tetragonal U2Fe3IrP4 (P-4m2, No. 115) by DFT-r2SCAN => ΔEf -0.75 eV atom⁻¹
CuAsO3 (Pmma) by r2SCAN+rVV10 => ΔEf -1.01 eV atom⁻¹